La4InGa3 (R-3m), (11-20) surface, 5.3 Å film by HSE (remark: doubtful: the cells may differ in a second way, such as a distortion that only some of them made, so their differences needn't come from the stated change) → electronic DOS in a window of about ±0.2 eV centered on the Fermi energy 0.699 states/eV per atom
tetragonal CoLaBC (P4/nmm), (100) surface, 9.3 Å film by HISS (remark: doubtful: the cells may be in different spin or electronic states, so their differences needn't come from the stated change) → electronic DOS in a window of about ±0.2 eV centered on the Fermi energy 0.140 states/eV per atom, spin polarisation in the vicinity of the Fermi level 21.90 %, largest atomic spin magnetic moment 1.681 μB
rhombohedral Au2SbTe (R-3m), (11-20) surface, 8.1 Å film by r²SCAN (remark: doubtful) → electronic DOS in a window of about ±0.2 eV centered on the Fermi energy 0.504 states/eV per atom
HfTi2Al4 (I4/mmm) by DFT-LDA → electronic DOS in a window of about ±0.2 eV centered on the Fermi energy 0.752 states/eV per atom
monoclinic Cu5Au2Pd4 (C2/m), (100) surface, 19.2 Å film by HSE (remark: doubtful) → electronic DOS in a window of about ±0.2 eV centered on the Fermi energy 0.196 states/eV per atom
tetragonal Au2Ta3 (I4/mmm), (001) surface, 22.8 Å film by HSE → electronic DOS in a window of about ±0.2 eV centered on the Fermi energy 0.568 states/eV per atom
W2CoNi (C2/m), (010) surface, 8.3 Å film by HSE → electronic DOS in a window of about ±0.2 eV centered on the Fermi energy 0.640 states/eV per atom
tetragonal Ag3Au4Pd (I4/mmm), (100) surface, 10.1 Å film by r2SCAN+SOC → electronic DOS in a window of about ±0.2 eV centered on the Fermi energy 0.258 states/eV per atom
La5IrGa2 (Pbam), (100) surface, 11.9 Å film by HSE12s → electronic DOS in a window of about ±0.2 eV centered on the Fermi energy 0.850 states/eV per atom
tetragonal TaTiSi (P4/nmm), (101) surface, 9.6 Å film by DFT-LDA → electronic DOS in a window of about ±0.2 eV centered on the Fermi energy 0.982 states/eV per atom
hexagonal VCo (P63/mmc), (10-10) surface, 12.2 Å film by GGA-PBEsol → electronic DOS in a window of about ±0.2 eV centered on the Fermi energy 1.358 states/eV per atom, spin polarisation in the vicinity of the Fermi level -3.87 %, largest atomic spin magnetic moment 0.988 μB
orthorhombic Sn5Ag (Cmmm) by GGA-PBEsol (remark: doubtful: it relaxed to a cell whose proportions differ from the given one's by over 8%) → electronic DOS in a window of about ±0.2 eV centered on the Fermi energy 0.487 states/eV per atom
orthorhombic WNb (Amm2), (010) surface, 9.6 Å film by SOGGA → electronic DOS in a window of about ±0.2 eV centered on the Fermi energy 1.048 states/eV per atom
trigonal Al2ScSi2 (P-3m1), (0001) surface, 18.5 Å film by GGA-PBEsol → electronic DOS in a window of about ±0.2 eV centered on the Fermi energy 0.449 states/eV per atom
hexagonal GaZnZr4C2 (P-6m2), (11-20) surface, 4.9 Å film by EV93 → electronic DOS in a window of about ±0.2 eV centered on the Fermi energy 0.884 states/eV per atom
ZrTi4Ir (C2/m), (010) surface, 4.5 Å film by r2SCAN+SOC → electronic DOS in a window of about ±0.2 eV centered on the Fermi energy 1.359 states/eV per atom